{"formula": "BH3 on α-cristobalite SiO2(101) with 4.9 single silanols per nm²", "case": "coverage 0.61 per nm², intact", "xc": "HSE06-D3//r²SCAN+rVV10", "remark": "the same calculation in r2SCAN+rVV10 missed its lab check", "E_ads (vs. ½ B2H6) [eV]": 0.13}
{"formula": "H-covered AlN(000-1)", "case": "reaction GaH(g) → GaH* (adsorption of a growth species), H on three top atoms in four, 1.00 nm² cell", "xc": "r²SCAN+rVV10", "remark": "not checked against measurements", "adsorption energy (negative if bound) [eV]": -1.58}